Compound & Space group & Case & Functional & Remark & ΔE$_f$ [eV atom⁻¹] & observed \\
\hline
W$_2$N & I4$_1$/amd & - & PET-OMAD-S (machine-learned potential) & - & -0.2 & W2N (face-centred cubic, Fm-3m): formation enthalpy = -17.2 kcal/mol, or -0.249 eV/atom \\
PaN & Fm-3m & - & MACE-MPA-0 (machine-learned potential) & - & -1.7 & - \\
cubic perovskite CsPbF$_3$ & - & - & GGA-PBE & doubtful: it includes the strain energy of another functional's geometry & -2.5 & - \\
ordered Sc$_2$Te$_{1.5}$Se$_{1.5}$ & - & nanosheet & GGA-PBEsol & doubtful: it includes the strain energy of another functional's geometry & -1.4 & - \\
ordered Na$_{0.5}$Li$_{0.5}$PF$_6$ & R$\bar{3}$m & - & SevenNet-0 (machine-learned potential) & - & -2.7 & - \\
ZrHfO4 & P21212 & - & GGA-PBE & - & -3.5 & - \\
Hg2BeTe3 & P3m1 & - & PBE+D3(BJ) & - & -0.1 & - \\
Ca$_2$FeNbO$_6$ & P4/mmm & - & LAK & doubtful: it includes the strain energy of another functional's geometry & -2.8 & - \\